Measurements on unstrained AlP (zincblende, F-43m) find a zone-centre TO phonon of 54.5 meV. Within DFT (PBE), zinc-blende AlP (F-43m) (-1.6% biaxial strain in the (001) plane) (remark: without LO-TO splitting) is found to have a highest optical phonon frequency at Γ of 439 cm⁻¹.